{"formula": "Ti2N2ClBr", "case": "sheet", "xc": "DFT (PBEsol)", "remark": "doubtful", "ionization energy [eV]": 6.21}
{"formula": "Li₃AlGa₂S₆", "sg": "C2", "case": "sheet, layer count 2", "xc": "r²SCAN+D3(BJ)-ATM", "ionization energy [eV]": 7.14}
{"formula": "InGaSeTe", "sg": "P3m1", "case": "sheet, 1 layer thick", "xc": "DFT (LDA)", "remark": "doubtful", "ionization energy [eV]": 5.10}
{"formula": "(100)-oriented strontium iodide surface", "sg": "Pnma", "case": "thickness t = 18.9 Å", "xc": "PBE+D4", "ionization energy [eV]": 6.28}
{"formula": "Ga₂TeSe", "sg": "P3m1", "case": "sheet, 1 layer thick", "xc": "HSE06@PBE", "remark": "doubtful", "ionization energy [eV]": 5.42}
{"formula": "(112̄0)-oriented Na₂Li₂TeSe surface", "sg": "R3m", "case": "thickness t = 4.7 Å", "xc": "DFT (PBEsol)", "ionization energy [eV]": 4.40}
{"formula": "(100)-oriented AgCu₂Cl₃ surface", "sg": "I4̄m2", "case": "thickness t = 7.5 Å", "xc": "DFT (PBEsol)", "ionization energy [eV]": 5.23}
{"formula": "galena (lead sulfide)", "sg": "Fm3̄m", "case": "(110) surface, thickness t = 12.7 Å", "measured": "PbS (Fm-3m): ionisation energy = 5 eV (photoemission threshold)", "xc": "DFT (LDA)", "ionization energy [eV]": 4.88}
{"formula": "(100)-oriented Mg₃Zn₂O₅ surface", "sg": "C2/m", "case": "thickness t = 17.3 Å", "xc": "HSE06+D4", "ionization energy [eV]": 5.43}
{"formula": "(100)-oriented MgTe₃ surface", "sg": "P4̄2₁m", "case": "thickness t = 15.5 Å", "xc": "DFT (PBEsol)", "remark": "doubtful: the cells may differ in a second way, such as a distortion that only some of them made, so their differences needn't come from the stated change", "ionization energy [eV]": 4.80}
{"formula": "(100)-oriented In₂BAs₃ surface", "sg": "Imm2", "case": "thickness t = 9.8 Å", "xc": "DFT (r2SCAN)", "ionization energy [eV]": 5.04}
{"formula": "gallium(II) sulfide", "case": "sheet", "xc": "HSE06@PBE", "ionization energy [eV]": 6.71}
{"formula": "ZrSn₃Se₈", "case": "sheet", "xc": "DFT (PBE)", "ionization energy [eV]": 6.04}
{"formula": "epsilon-indium monoselenide", "case": "sheet, layer count 2", "xc": "r²SCAN+rVV10", "ionization energy [eV]": 5.93}
{"formula": "(112̄0)-oriented SiGe₃ surface", "sg": "P3m1", "case": "6.0 Å slab, dangling bonds saturated with H", "xc": "DFT (PBEsol)", "ionization energy [eV]": 4.96}
{"formula": "(112̄0)-oriented InGaN₂ surface", "sg": "P3m1", "case": "thickness t = 5.0 Å", "xc": "RPBE", "ionization energy [eV]": 4.95}
{"formula": "(100)-oriented potassium tetrafluorogallate surface", "sg": "I4̄m2", "case": "thickness t = 7.4 Å", "xc": "DFT (LDA)", "ionization energy [eV]": 8.97}
{"formula": "(101̄0)-oriented Sc₂GaN₃ surface", "sg": "P3̄m1", "case": "thickness t = 8.1 Å", "xc": "DFT (PBEsol)", "ionization energy [eV]": 4.25}
{"formula": "(0001)-oriented InGaO₃ surface", "sg": "R3̄", "case": "thickness t = 18.8 Å", "xc": "DFT (PBEsol)", "ionization energy [eV]": 6.24}
{"formula": "As₂SSe₂", "sg": "Cm", "case": "sheet, 1 layer thick", "xc": "HSE06@PBE", "remark": "doubtful", "ionization energy [eV]": 5.56}
{"formula": "SnGeBi₄Te₈", "sg": "C2/m", "case": "sheet, layer count 2", "xc": "PBE0@PBE", "ionization energy [eV]": 5.35}
{"formula": "zirconia", "case": "(100) film, thickness ≈ 8 Å, S substituted for the outermost O", "xc": "HSE06@PBE", "ionization energy [eV]": 7.17}
{"formula": "wurtzite GaN", "sg": "P63mc", "case": "(10-10) surface, 11.2 Å film", "measured": "GaN (P63mc): ionisation energy = 7.5 eV (p-type; sum of electron affinity and band gap)", "xc": "DFT (PBE)", "ionization energy [eV]": 5.67}
{"formula": "Sb2S2BrI", "sg": "Pmn21", "case": "sheet, 2 layers", "xc": "PBE+D3(BJ)", "ionization energy [eV]": 5.63}